Calculated properties

Compound	System	Functional	Mean bond length from Co to the ligand's amine N [Å]	Mean bond length from Co to water [Å]	Number of hydrogen bonds donated to the outer waters	Number of hydrogen bonds accepted from the outer waters
aqueous [Co(C2H8N2)2(H2O)2]³⁺ ion	octahedral, singlet, ligand bound by 4 amine N; ligand, in any protonation state: ethylenediamine	B3LYP-D4/C-PCM with 12 explicit outer waters	1.958	1.948	7	0.00